Computed values

According to HSE06 on r2SCAN geometries, an O atom (bonded to 4 In; 2.65 Å from the defect) at an O vacancy holding two H (charge 0; as two H on metals; the missing O was bonded to 4 In; nearest metals In at 2.1 Å, In at 2.2 Å, In at 2.3 Å, In at 2.3 Å and In at 3.4 Å) in amorphous In-Ga-Zn oxide (In:Ga:Zn = 10:1:1) (remark: such values missed their lab check; a learned potential made the glass) has a C_Q(¹⁷O) of -1.60 MHz. According to HSE06 on r2SCAN geometries, an O atom (bonded to 2 Ga at 1.79 to 1.80 Å) in low-density amorphous InGaZnO4 (5.53 g/cm³) (no defects, quench #3) (remark: such values missed their lab check; a learned potential made the glass) has a C_Q(¹⁷O) of -6.50 MHz. At the LAK on r2SCAN geometries level, an O atom (bonded to 3 In and 1 Ga; 2.68 Å from the defect) at interstitial H (charge -1; as H on metal; nearest metals Ga at 1.8 Å, In at 2.0 Å, In at 2.7 Å, In at 3.0 Å and Ga at 3.0 Å) in amorphous In-Ga-Zn oxide (In:Ga:Zn = 2:2:1) (remark: such values missed their lab check; a learned potential made the glass; usually not the lowest form at this charge) shows a C_Q(¹⁷O) of 3.13 MHz. According to HSE06 on r2SCAN geometries, an O atom (bonded to 2 In and 2 Ga at 1.86 to 2.45 Å) in amorphous In-Ga-Zn oxide (In:Ga:Zn = 3:2:1) (defect-free, quenched sample 1) (remark: such values missed their lab check; a learned potential made the glass) has a C_Q(¹⁷O) of -2.91 MHz. According to DFT-r2SCAN, an O atom (bonded to 3 Ga; 3.52 Å from the defect) at an O vacancy holding two H (charge +2; as one H on metal and a hydroxyl; the missing O was bonded to 4 Ga; nearest metals Ga at 1.8 Å, Ga at 2.0 Å, Ga at 2.2 Å, Ga at 2.2 Å and Ga at 3.3 Å) in amorphous In-Ga-O with In:Ga = 1:2 (remark: such values missed their lab check; a learned potential made the glass) has a C_Q(¹⁷O) of 6.86 MHz and an electric field gradient asymmetry parameter of 0.25. At the DFT-r2SCAN level, an O atom (bonded to 3 In and 1 Ga; 3.84 Å from the defect) at interstitial H (charge -1; as H on metal; nearest metals Ga at 1.6 Å, In at 2.1 Å, Ga at 2.9 Å, Ga at 3.3 Å and Ga at 3.7 Å) in amorphous In-Ga-Zn-O (In:Ga:Zn = 2:1:1) (remark: such values missed their lab check; a learned potential made the glass; usually not the lowest form at this charge; includes a lasting rearrangement of the glass) shows a C_Q(¹⁷O) of 2.74 MHz and an electric field gradient asymmetry parameter of 0.73. At the LAK on r2SCAN geometries level, an O atom (of a hydroxyl; neighbours Zn at 2.14 Å (which has 4 O), In at 2.19 Å (5 O), In at 2.23 Å (6 O); H at 1.022 Å; 1.02 Å from the defect) at interstitial H (charge -1; as a hydroxyl; nearest metals Zn at 2.5 Å, In at 2.6 Å, In at 2.7 Å, Zn at 2.8 Å and In at 2.8 Å) in amorphous In-Zn-O with In:Zn = 1:1 (remark: such values missed their lab check; a learned potential made the glass; it may ionize in a larger cell; metals trap two of the electrons, and in HSE06 such forms are almost never as stable as charge +1; includes a lasting rearrangement of the glass) shows a C_Q(¹⁷O) of -2.93 MHz and an electric field gradient asymmetry parameter of 0.72. According to LAK on r2SCAN geometries, an O atom (bonded to 3 In; to 4 In without the defect; 3.31 Å from the defect) at an O vacancy holding one H (charge +1; as H on metal; the missing O was bonded to 4 In; nearest metals In at 2.0 Å, In at 2.5 Å, In at 2.6 Å, In at 3.0 Å and In at 3.7 Å) in amorphous In2O3 (remark: such values missed their lab check; a learned potential made the glass) has a C_Q(¹⁷O) of 3.22 MHz. At the DFT-r2SCAN level, an O atom (bonded to 2 Ga and 1 Zn; 3.01 Å from the defect) at an O vacancy (charge 0; the missing O was bonded to 1 Ga and 3 Zn; nearest metals Zn at 1.4 Å, Ga at 1.6 Å, Zn at 2.0 Å, Zn at 2.0 Å and Ga at 3.1 Å) in amorphous In-Ga-Zn-O (In:Ga:Zn = 1:3:2) (remark: such values missed their lab check; a learned potential made the glass) shows a C_Q(¹⁷O) of 5.44 MHz and an electric field gradient asymmetry parameter of 0.24. At the r2SCAN with semicore states level, an O atom (bonded to 4 Zn at 1.89 to 2.19 Å) in amorphous In-Ga-Zn-O (In:Ga:Zn = 1:1:4) (no defects, quench #3) (remark: such values missed their lab check; a learned potential made the glass; the sign means little, as η is near 1) shows a C_Q(¹⁷O) of -2.67 MHz. According to DFT-r2SCAN, an O atom (bonded to 2 In and 2 Zn; 3.98 Å from the defect) at an O vacancy holding two H (charge +2; as one H on metal and a hydroxyl; the missing O was bonded to 4 In; nearest metals In at 2.1 Å, In at 2.2 Å, In at 2.7 Å, In at 3.1 Å and In at 3.5 Å) in amorphous In-Zn-O with In:Zn = 2:1 (remark: such values missed their lab check; a learned potential made the glass) has a C_Q(¹⁷O) of -3.34 MHz and an electric field gradient asymmetry parameter of 0.09. At the HSE06 on r2SCAN geometries level, an O atom (bonded to 2 In and 1 Zn; 3.80 Å from the defect) at an O vacancy holding one H (charge +1; as H on metal; the missing O was bonded to 3 In and 1 Zn; nearest metals Zn at 1.7 Å, In at 2.2 Å, In at 2.5 Å, In at 2.6 Å and In at 3.4 Å) in amorphous In-Ga-Zn oxide (In:Ga:Zn = 3:1:2) (remark: such values missed their lab check; a learned potential made the glass; includes a lasting rearrangement of the glass) shows a C_Q(¹⁷O) of 5.79 MHz. According to r2SCAN with semicore states, an O atom (bonded to 2 Ga and 1 Zn at 1.84 to 2.00 Å) (the lower in coupling of 2 such) in amorphous In-Ga-Zn-O (In:Ga:Zn = 1:1:2) (no defects, quench #5) (remark: such values missed their lab check; a learned potential made the glass) has a C_Q(¹⁷O) of 5.29 MHz. At the r2SCAN with semicore states level, an O atom (bonded to 1 In, 1 Ga and 1 Zn at 1.84 to 2.01 Å) in amorphous In-Ga-Zn oxide (In:Ga:Zn = 1:4:1) (defect-free, quenched sample 1) (remark: such values missed their lab check; a learned potential made the glass) shows a C_Q(¹⁷O) of 5.39 MHz. At the LAK on r2SCAN geometries level, an O atom (bonded to 1 In, 2 Ga and 1 Zn; 2.84 Å from the defect) at interstitial H (charge -1; as H on metal; nearest metals Zn at 1.7 Å, In at 2.0 Å, In at 2.6 Å, Zn at 3.0 Å and Ga at 3.1 Å) in amorphous In-Ga-Zn-O (In:Ga:Zn = 1:2:1) (remark: such values missed their lab check; a learned potential made the glass; usually not the lowest form at this charge) shows a C_Q(¹⁷O) of 3.57 MHz. At the HSE06 on r2SCAN geometries level, an O atom (bonded to 4 Zn; 2.89 Å from the defect) at an O vacancy holding one H (charge +1; as H on metal; the missing O was bonded to 1 In and 3 Zn; nearest metals In at 1.9 Å, Zn at 2.0 Å, Zn at 2.0 Å, Zn at 2.3 Å and Zn at 3.4 Å) in amorphous In-Zn-O with In:Zn = 1:3 (remark: such values missed their lab check; a learned potential made the glass; includes a lasting rearrangement of the glass) shows a C_Q(¹⁷O) of 2.53 MHz.